Formula & Symmetry & Functional & V/N [Å³/atom] \\
\hline
CaSn2S5 & Pmmn & r2SCAN+rVV10 & 26.8 \\
AgInMg₂S₄ & Fmm2 & DFT (r2SCAN) & 23.5 \\
HfMoNiTi & P4mm & vdW-DF-C09 & 15.5 \\
Al₃Cu₇ & C2/m & EAM (force field) & 12.2 \\
CdHg₅Se₆ & P31m & DFT (r2SCAN) & 29.6 \\
Co₂NiPd₂ & R3m & EAM (force field) & 12.8 \\
Mg₃N₈W₄Zn & C2/m & PET-OMAD-S (machine-learned potential) & 9.7 \\
CdGeK₂Se₄ & I4̄2m & hybrid DFT (HSE06) & 28.3 \\